Calculated properties

| Formula | Symmetry | Case | Functional | Remark | Result |
|---|---|---|---|---|---|
| fluorite CaF$_{2}$ | - | La$_\text{Ca}$–Y$_\text{Ca}$ | r2SCAN | the host may rearrange around La_Ca–Y_Ca(0); the host may rearrange around La_Ca–Y_Ca(-1) | trap level E$_{t}$ − E$_{v}$ (0/−) 7.35 eV |
| cadmoselite (CdSe) | - | Cr$_\text{Cd}$ center | HSE06 | - | emission FWHM at 300 K for electron capture in charge state +1 0.32 eV |
| orthorhombic Bi$_{2}$Se$_{3}$ | - | H$_\text{i}$ center | HSE06 | - | trap level E$_{t}$ − E$_{v}$ (+/−) 1.29 eV; trap depth E$_{c}$ − E$_{t}$ (+/−) 0.24 eV |
| MoS2 | P63/mmc | F on S's site | r2SCAN+rVV10 with HSE06 band edges | The perfect crystal gains by a distortion that a defect or a carrier set off in another calculation, so it is probably unstable at 0 K, and these numbers are for the undistorted form | no-phonon line energy for electron trapping by the defect in charge state +1 0.99 eV; Franck–Condon relaxation energy on electron trapping by the +1 charge state 0.29 eV; mean phonon energy of the q → q − 1 electron-capture transition with q = +1 27 meV; lower-bound Huang-Rhys factor for capture of an electron by the defect with charge +1 10.7; classical NMP barrier (e⁻ capture, initial charge state +1) 0.41 eV; peak emission energy E$_{em}$ for electron capture at charge +1 (if radiative) 0.69 eV |